First-principles data

formula & symmetry & case & method & remark & result & lab value \\
\hline
SnSi$_2$ & Imma, no. 74 & at 3 gigapascals & GGA-PBEsol & - & volume 23.1 Å³/atom & - \\
Cs$_6$CoZnCl$_{10}$ & I-42m, no. 121 & - & MS2 & - & maximum atom-resolved spin moment 2.437 μ_B & - \\
Zn2SeTe & P3m1 & - & HSE06@PBE & - & calculated minimum direct energy gap 1.198 eV & ZnSe0.5Te0.5 (alloy, F-43m): band gap = 2.3 eV \\
ordered Al$_{0.5}$Ga$_{0.5}$N & Pmma, no. 51 & - & rev-vdW-DF2 & - & ρ 3.331 g/cm³; average nearest-neighbor distance ⟨d$_{NN}$⟩ 1.814 Å; cell parameter a 7.167 Å; unit-cell edge length b 3.151 Å; lattice constant c 5.506 Å; average Ga-site bond length (3 nearest neighbors) 1.850 Å & - \\
MgCdSeTe & Pmm2, no. 25 & in the unit cell of MgZnSeTe & PET-OMat-S (machine-learned potential) & - & lowest q = 0 optical phonon frequency ν$_{opt}$ (minus sign if imaginary) 27.41 cm^-1 & - \\
ordered AlAs$_{0.5}$Sb$_{0.5}$ & P3m1, no. 156 & - & GGA-PBEsol & - & lowest q = 0 optical phonon frequency ν$_{opt}$ (minus sign if imaginary) 51.95 cm^-1 & - \\
zincblende Sn$_{0.5}$Ge$_{0.5}$ & - & - & GFN1-xTB (tight binding) & without LO-TO splitting & maximum zone-center phonon frequency (no LO-TO splitting) 229 cm^-1 & - \\
Ge$_2$Si & P3m1, no. 156 & under uniaxial strain of +1.5% in the [11-20] direction, other dimensions fixed & HSE06@PBE & - & calculated minimum direct energy gap 0.958 eV & - \\
AgNiCrO4 & P21/m & - & r²SCAN & - & maximum atom-resolved spin moment 1.640 μ_B & - \\
NaLaZr$_2$O$_6$ & P4/mmm, no. 123 & - & GGA-PBE & - & shear modulus (VRH average) 75.30 GPa; Young's modulus (Voigt–Reuss–Hill average) 194.8 GPa; elastic stiffness coefficient c$_{11}$ 291.5 GPa; elastic stiffness coefficient c$_{12}$ 62.68 GPa; elastic stiffness coefficient c$_{13}$ 98.92 GPa & - \\
HfCoNi2Si4 & Pm & +2% uniaxial strain along [100] & LAK & - & mean density of states in a window of roughly ±0.2 eV centred on E$_F$ 0.382 states/eV per atom & - \\
MgLaNi2S6 & Fm-3m & - & r²SCAN & - & calculated band gap 0.00 eV & - \\
LuRu$_3$C & Pm-3m, no. 221 & - & SevenNet-0 (machine-learned potential) & - & volume 14.1 Å³/atom & - \\
HfTaN$_2$ & P-6m2, no. 187 & - & GGA-PBE & - & mean density of states in a window of roughly ±0.2 eV centred on E$_F$ 0.327 states/eV per atom; mean Fermi velocity ⟨v$_F$⟩ 4.892 10⁵ m/s & - \\
hcp ruthenium & - & ε$_{biax}$ = -0.5% in the (0001) plane & optB88-vdW & - & mean density of states in a window of roughly ±0.2 eV centred on E$_F$ 0.820 states/eV per atom; mean Fermi velocity ⟨v$_F$⟩ 6.793 10⁵ m/s; E$_{strain}$ 1.275 meV atom⁻¹; average in-plane stress (tensile positive) -3.241 GPa & - \\
BaAu$_2$ & P6/mmm, no. 191 & - & PW91 & - & enthalpy of formation -0.77 eV/atom & - \\
MgTiGeO$_5$ & Amm2, no. 38 & - & rigid-ion Morse (force field) & - & volume 11.2 Å³/atom & - \\
Tl$_2$V$_3$BiO$_8$ & C2/m, no. 12 & - & r²SCAN & - & total magnetic moment per atom 0.00 μ_B/atom & - \\
La$_3$Al & Pm-3m, no. 221 & in the unit cell of La$_3$In & GGA-PBE & - & lowest q = 0 optical phonon frequency ν$_{opt}$ (minus sign if imaginary) 37.56 cm^-1 & - \\
Zn$_4$STe$_2$Se & Pmm2, no. 25 & - & MACE-MPA-0 (machine-learned potential) & - & volume 25.8 Å³/atom & - \\
CaMnIrP$_2$ & I-4m2, no. 119 & - & SevenNet-0 (machine-learned potential) & - & enthalpy of formation -0.84 eV/atom & - \\
CuTaS$_3$ & Pnma, no. 62 & ε$_{biax}$ = +2.4% in the (001) plane & GGA-PBEsol & - & directionally averaged hole effective mass (harmonic mean) 1.064 mₑ; E$_{strain}$ 7.612 meV atom⁻¹; average in-plane stress (tensile positive) 2.691 GPa & - \\
Li8ZrO6 & R-3 & at 9 GPa & PET-MAD-S 1.6 (machine-learned potential) & - & volume 8.2 Å³/atom & - \\
Sn$_2$ZrTiO$_6$ & R3m, no. 160 & - & GGA-PBEsol & - & directionally averaged hole effective mass (harmonic mean) 0.680 mₑ; energy difference ΔE with respect to the Pmm2 phase -14.73 meV atom⁻¹ & - \\